Calculations on Ga_Si in titanium osmium ruthenium silicide TiOsRuSi (F-43m) (1 of 8 replaced) with DFT-HSE06 (remark: doubtful: it includes the strain energy of another functional's geometry) yield a substitution energy of 1.10 eV. With HSEsol, we obtain for Cd_Y (next to 1 Sn and 5 Te) in yttrium tin telluride Y4SnTe4 (C2/m) (doped with 12.5% cadmium) a density of states within about 0.4 eV of the Fermi level of 0.166 states/eV per atom. With DFT-PBEsol, we obtain for the barium zinc mercury oxide Ba8ZnHg3O12 (P1) a formation energy of -2.03 eV per atom. Calculations on SrIn2N2 (P63/mmc) with DFT-r2SCAN yield a lattice constant a of 3.509 Å, a lattice constant c of 16.48 Å, a density of 6.522 g/cm³, a mean distance to the nearest neighbour of 2.350 Å and a shortest distance between two atoms of 2.279 Å. With r2SCAN-L, we obtain for Lu_Ti in AlB2-type TiB2 (1 of 8 replaced) a density of states within about 0.4 eV of the Fermi level of 0.141 states/eV per atom. Calculations on In2Al5P5As2 (R3m) with DFT-r2SCAN yield a lattice constant a of 3.995 Å and a lattice constant c of 68.65 Å. Calculations on neutral V_Cs (next to 1 P) in As1 Cs2 P1 Sr2 (P4mm) (pure-element reservoirs, 24-atom supercell) with DFT-r2SCAN yield a formation energy of 2.06 eV. With DFT-r2SCAN, we obtain for Zn_In (site 1 of 2) in Ta-Pt-In compound TaPt12In3 (P4/mmm) (1 of 6 replaced) a lattice constant a of 3.991 Å, a lattice constant c of 15.94 Å, a mean distance from the doped site to its 12 nearest neighbours of 2.787 Å and a change in volume per atom of -1.043 %.